First-principles data

| Crystal | Space group | System | Theory | Remark | Result |
|---|---|---|---|---|---|
| PtS2 | P-3m1 | sheet, 1 layer | DFT (LDA) | - | electron affinity 4.51 eV |
| Ni2Si | Pnma | neutral Si vacancy, 24-atom cell, Ni-rich | MS2 | doubtful: it includes the strain energy of another functional's geometry | formation energy 0.97 eV |
| LiMnAsO4 | I-4 | - | PET-OMat-S (machine-learned potential) | - | elastic constant C44 26.39 GPa; Poisson's ratio (Hill average) 0.346; longitudinal speed of sound in a polycrystal 4.657 km/s; transverse speed of sound in a polycrystal 2.260 km/s; elastic Debye temperature 311.9 K |
| N2WZr | P-6m2 | - | BLYP | - | density of states within about 0.4 eV of the Fermi level 0.374 states/eV per atom |
| CdPbSSe(11-20) surface | R3m | 10.6 Å film | PBE0@PBE | - | theoretical smallest direct gap 3.203 eV |
| Sb4Se3Te3 | - | S substituting for Se (6-fold site) in a sheet, 1 in 6 | DFT-r2SCAN | - | lattice constant a 4.251 Å; lattice constant b 7.105 Å; height between the outermost atoms 7.698 Å; mean distance from the doped site to its 6 nearest neighbours 3.088 Å; change in area per atom 1.283 % |
| SnBiInTe4 | R3m | sheet, 2 layers | DFT (LDA) | doubtful: the gap is so narrow that the bands may be crossed or inverted | theoretical smallest direct gap 0.371 eV |
| NbRu4TaTi2 | P4/mmm | Nb_{Ru}^{×}, 32-atom cell, from the pure elements | DFT-PBE | - | formation energy -0.09 eV |
| CdHgSeTe | R3m | Sb_{Se}, 1 in 7 | DFT-PBEsol | - | theoretical gap between filled and empty levels 0.000 eV |
| Sb4SeTe5 | P1 | V_{Sb}^{×} (site 1 of 4), 30-atom cell, from the pure elements | PET-OMAD-S+D3(BJ) (machine-learned potential) | - | formation energy 1.21 eV |
| GeSi4Sn | P-1 | - | DFT-PBEsol | doubtful | electron effective mass 0.26 electron masses |
| HgLi | R-3m | V_{Hg}^{×}, 32-atom cell | DFT-PBEsol | - | density of states within about 0.4 eV of the Fermi level 0.334 states/eV per atom |
| Hf4Se9TeZr | P3m1 | V_{Se}^{×} (site 5 of 9), 45-atom cell, from the pure elements | DFT-PBEsol | doubtful: it includes the strain energy of another functional's geometry | formation energy 2.99 eV |
| AlBaO6PbTa | I-4m2 | - | r²SCAN+rVV10 | - | theoretical widest gap near the Fermi level 3.852 eV; theoretical gap between filled and empty levels 3.852 eV |
| CNZr2 | P4/mmm | - | DFT-PBE | - | lattice constant a 3.290 Å; lattice constant c 4.648 Å; density 6.882 g/cm³; mean distance to the nearest neighbour 2.324 Å; shortest distance between two atoms 2.324 Å |
| GeRu2Zn | P4/mmm | O_{i}^{×}, 32-atom cell | DFT-PBEsol | - | largest shift of a host atom 0.458 Å |